Computed values

According to r2SCAN molecular dynamics, the recoil ejection of N from the surface of clean Mo(100) surface after addition of 15.2 N/nm² (individual trajectory of nitrogen recoiling perpendicularly outward from the very top of the slab, initial kinetic energy 8.299 eV, 3 N–Mo bonds to the surface, 0 K, 0.79 nm² cell) has a force pulling the N atom back toward the surface at 5.23 fs of 5.81 eV/Å, a force pulling the N atom back toward the surface at 11.76 fs of 6.07 eV/Å, a force pulling the N atom back toward the surface at 21.47 fs of 2.11 eV/Å, a force pulling the N atom back toward the surface at 32.94 fs of 0.95 eV/Å and a force pulling the N atom back toward the surface at 52.46 fs of 0.33 eV/Å.
At the r2SCAN molecular dynamics level, the recoil ejection of N from the surface of bare tetragonal W2N(001), of the β-Mo2N type (kick along the outward normal to the N atom, which has 5 N-W bonds to the surface and is outermost, 1.46 nm² cell at 0 K, one trajectory after a recoil of 8.519 eV) shows a force pulling the N atom back toward the surface at 5.07 fs of 3.08 eV/Å, a force pulling the N atom back toward the surface at 10.66 fs of 4.29 eV/Å, a force pulling the N atom back toward the surface at 16.23 fs of 4.84 eV/Å, a force pulling the N atom back toward the surface at 25.42 fs of 2.60 eV/Å, a force pulling the N atom back toward the surface at 39.46 fs of 0.95 eV/Å and a force pulling the N atom back toward the surface at 59.11 fs of 0.23 eV/Å.
At the r2SCAN molecular dynamics level, the recoil ejection of N from the surface of (10-10) face of GaN with no adsorbed species (N atom 0.91 Å below the topmost atom, with 4 N-Ga bonds to the surface, 9.16 eV recoil along the outward surface normal, 0.99 nm² cell, 0 K, single trajectory) shows a force pulling the N atom back toward the surface at 4.89 fs of 2.54 eV/Å, a force pulling the N atom back toward the surface at 10.14 fs of 2.88 eV/Å, a force pulling the N atom back toward the surface at 14.96 fs of 4.48 eV/Å, a force pulling the N atom back toward the surface at 21.94 fs of 2.51 eV/Å, a force pulling the N atom back toward the surface at 30.68 fs of 2.41 eV/Å and a force pulling the N atom back toward the surface at 42.5 fs of 1.72 eV/Å.